{"compound": "Ga₂TeSe₂", "space_group": "Cc", "method": "r2SCAN+rVV10", "electron mass (at 4° from a) [m_e]": 0.23, "electron mass (along b) [m_e]": 0.30, "electron mass (at 4° from the normal to the ab plane) [m_e]": 0.53}
{"compound": "NiWO4", "space_group": "P21/c", "method": "r2SCAN+U", "electron mass (along c) [m_e]": 0.34, "electron mass (along b) [m_e]": 0.59, "electron mass (normal to the bc plane) [m_e]": 20}
{"compound": "NaMn(CO₃)₂", "space_group": "P-1", "method": "r2SCAN+U", "electron mass (along a) [m_e]": 6.5}
{"compound": "Fe₂(HPO₃)F₂", "space_group": "Pnma", "method": "r2SCAN+U", "electron mass (along b) [m_e]": 28, "electron mass (along c) [m_e]": 43}
{"compound": "Tl4PaS4", "space_group": "C2/m", "method": "r2SCAN+rVV10", "electron mass (along b) [m_e]": 0.70, "electron mass (at 18° from a) [m_e]": 1.2, "electron mass (at 18° from the normal to the ab plane) [m_e]": 2.4}
{"compound": "BaMgH₃F", "space_group": "Cmcm", "method": "r²SCAN", "electron mass (along c) [m_e]": 0.30, "electron mass (along a) [m_e]": 0.54, "electron mass (along b) [m_e]": 0.79}
{"compound": "SmSeCl", "space_group": "Pmmn", "method": "r2SCAN+rVV10", "electron mass (along a) [m_e]": 0.63, "electron mass (along c) [m_e]": 0.95, "electron mass (along b) [m_e]": 1.0}
{"compound": "Rb₂SeS₂", "space_group": "Cmc2₁", "method": "r2SCAN+rVV10", "electron mass (along a) [m_e]": 0.32, "electron mass (along c) [m_e]": 0.57, "electron mass (along b) [m_e]": 5.3}
{"compound": "KBaMoF₆", "space_group": "P-31c", "method": "r2SCAN+U", "electron mass (in the ab plane) [m_e]": 0.69, "electron mass (along c) [m_e]": 0.59}
{"compound": "Ba3SnNb2O9", "space_group": "P-3m1", "method": "r²SCAN", "electron mass (in the ab plane) [m_e]": 2.4, "electron mass (along c) [m_e]": 2.6}
{"compound": "PdBr₄Cl", "space_group": "P-1", "method": "r2SCAN+rVV10", "electron mass (at 19° from [11−1]) [m_e]": 4.0, "electron mass (at 15° from [011]) [m_e]": 9.4, "electron mass (at 18° from [1−10]) [m_e]": 22}
{"compound": "GaSBr", "space_group": "Pmn2₁", "method": "r2SCAN+rVV10", "electron mass (along a) [m_e]": 0.25, "electron mass (along c) [m_e]": 0.47, "electron mass (along b) [m_e]": 0.56}
{"compound": "Cr₂(PO₄)Br", "space_group": "P2₁/c", "method": "r2SCAN+U", "electron mass (along b) [m_e]": 20, "electron mass (along a) [m_e]": 26}
{"compound": "europium(II) bromide (EuBr₂)", "space_group": "P-3m1", "method": "r2SCAN+rVV10", "electron mass (in the ab plane) [m_e]": 0.56, "electron mass (along c) [m_e]": 1.3}
{"compound": "CsN3O4", "space_group": "Pca21", "method": "r²SCAN", "electron mass (along b) [m_e]": 24, "electron mass (along c) [m_e]": 27}
{"compound": "LuCrO₄Cl", "space_group": "C2/m", "method": "r²SCAN", "electron mass (at 12° from [10−1]) [m_e]": 2.0, "electron mass (at 11° from [101]) [m_e]": 3.2, "electron mass (along b) [m_e]": 4.0}
{"compound": "KNaHgSe₂", "space_group": "P2/c", "method": "r2SCAN+rVV10", "electron mass (at 8° from the normal to the bc plane) [m_e]": 0.25, "electron mass (along b) [m_e]": 0.45, "electron mass (at 8° from c) [m_e]": 0.55}
{"compound": "Sc(SH)S", "space_group": "Cmc2₁", "method": "r2SCAN+rVV10", "electron mass (along c) [m_e]": 0.61, "electron mass (along a) [m_e]": 1.5, "electron mass (along b) [m_e]": 1.5}
{"compound": "BeSnCl₄", "space_group": "Pmn2₁", "method": "r2SCAN+rVV10", "electron mass (along a) [m_e]": 0.44, "electron mass (along c) [m_e]": 1.6, "electron mass (along b) [m_e]": 4.0}
{"compound": "RbK₃Mg₂Ge₂", "space_group": "Pm", "method": "r²SCAN", "electron mass (along b) [m_e]": 0.11, "electron mass (at 16° from [10−1]) [m_e]": 0.15, "electron mass (at 15° from [101]) [m_e]": 0.18}
{"compound": "C₁₈H₁₈GeSn", "space_group": "P-1", "method": "r2SCAN+rVV10", "electron mass (at 15° from c) [m_e]": 1.9, "electron mass (at 20° from [11−1]) [m_e]": 3.2, "electron mass (at 17° from the normal to the bc plane) [m_e]": 3.9}
{"compound": "K₂SnAs₂O₆", "space_group": "P-3m1", "method": "r²SCAN", "electron mass (in the ab plane) [m_e]": 0.40, "electron mass (along c) [m_e]": 9.8}
{"compound": "KNaOsCl₆", "space_group": "P312", "method": "r2SCAN+rVV10", "electron mass (in the ab plane) [m_e]": 11, "electron mass (along c) [m_e]": 45}
{"compound": "V₆O₅F₁₉", "space_group": "P1", "method": "r2SCAN+U+rVV10", "electron mass (at 16° from b) [m_e]": 11, "electron mass (at 14° from a) [m_e]": 34}
{"compound": "CrHfVO₆", "space_group": "P4₂nm", "method": "r2SCAN+U", "electron mass (in the ab plane) [m_e]": 1.7, "electron mass (along c) [m_e]": 2.1}
{"compound": "Sr₃SbP", "space_group": "Pnma", "method": "r2SCAN+rVV10", "electron mass (along a) [m_e]": 0.23, "electron mass (along c) [m_e]": 0.25, "electron mass (along b) [m_e]": 0.38}
{"compound": "Cs₂AgCuF₆", "space_group": "I4/mmm", "method": "r²SCAN", "electron mass (in the ab plane) [m_e]": 1.1, "electron mass (along c) [m_e]": 8.4}
{"compound": "La₂ZnS₄", "space_group": "Pnma", "method": "r2SCAN+rVV10", "electron mass (along b) [m_e]": 0.82, "electron mass (along c) [m_e]": 0.84, "electron mass (along a) [m_e]": 6.4}
{"compound": "KBiCdBr₆", "space_group": "P-31c", "method": "r2SCAN+rVV10", "electron mass (in the ab plane) [m_e]": 0.92, "electron mass (along c) [m_e]": 3.2}
{"compound": "Mg5MnSb4", "space_group": "P3m1", "method": "r2SCAN+rVV10", "electron mass (in the ab plane) [m_e]": 0.43, "electron mass (along c) [m_e]": 0.36}
{"compound": "AgN3O4", "space_group": "Pbca", "method": "r²SCAN", "electron mass (along c) [m_e]": 4.7, "electron mass (along b) [m_e]": 7.6, "electron mass (along a) [m_e]": 7.9}
{"compound": "Li₂CuPdF₆", "space_group": "P1", "method": "r²SCAN", "electron mass (along c) [m_e]": 3.2, "electron mass (along a) [m_e]": 14}